Zn4SeS3 [P-43m], interstitial Cu, an ordered alloy
functional: DD-RSH-CAM
nearest-neighbor Cu-S distance (charge state +2): 2.28 Å
nearest-neighbor Cu-S distance (charge state +1): 2.35 Å